First-principles data

## P4/nmm SnO(001) on Fm-3m MnS(100)
r²SCAN+rVV10 with HSE06 band edges results
valence offset (film less substrate): 0.342 eV
conduction offset (film less substrate): -2.24 eV

## Fm-3m Pt(100) on Fm-3m CsF(100)
r²SCAN+rVV10 with HSE06 band edges results
remark: this method failed a lab check: a barrier's change between two metals on one substrate
electron barrier: 3.38 eV
hole barrier: 3.96 eV

## NiSi2 (Fm-3m)
r²SCAN results
density: 4.89 g/cm³
energy above competing phases: -30 meV/atom
cohesive energy: 5.01 eV/atom
states at Fermi level: 0.27 per eV per atom
expt.: density 4.83 g/cm³

## junction between Si0.03125Ge0.96875 and ZnSe0.5625Te0.4375 (substrate: In0.125Ga0.875As(110))
HSE06+SOC results
remark: this method failed a lab check: barrier for electrons
electron barrier from the first layer into the second: 0.447 eV

## LaInO3(001)–Ir(001) interface
r²SCAN+rVV10 results
remark: this method failed a lab check: a work of adhesion's change between two substrates
work of separation: 2.24 J/m²
work of adhesion (at most twice the metal's surface energy): 2.24 J/m²
contact angle: 112 degrees

## Y2SiO5(−111)–Ni(111) interface
r²SCAN+rVV10 results
spacing: 1.75 Å

## P-3m1 MgCl2(0001) on P-3m1 Er2O2Se(0001), fit 3
r²SCAN+rVV10 results
work of separation: 0.228 J/m²
shortest distance across: 3.13 Å
interface dipole: -0.245 eV

## ML GaSe on a 1T-TaS2 electrode
r²SCAN+rVV10 with HSE06 band edges results
remark: this method failed a lab check: a barrier's change between two contacts, against spectra
electron barrier: 1.76 eV
hole barrier: 1.23 eV

## ZrS2/MgAl2S4 van der Waals heterostructure
HSE06 with r²SCAN's spin-orbit shift results
calculated lower sheet's gap: 3.02 eV
calculated upper sheet's gap: 1.98 eV

## SrF2(110) (Fm-3m)/MoS2(0001) (P63/mmc) interface, fit 2
r²SCAN+rVV10 results
work of separation: 0.303 J/m²
shortest distance across: 3.13 Å
interface dipole: -0.294 eV

## Ag2SeO4(011) (Fddd)/SrS2(112) (I4/mcm) interface
r²SCAN+rVV10 results
work of separation: 1.34 J/m²
shortest distance across: 2.43 Å
interface dipole: 1.16 eV

## Ir gate on ZrO2
r²SCAN results
remark: a learned potential made the glass; this method failed a lab check: effective work function on HfO₂
effective work function: 4.80 eV